First-principles data

V$_{2}$KO$_{5}$ in No. 59 by r²SCAN (remark: doubtful) -> hole mass (harmonic mean over directions) 4.524 m_e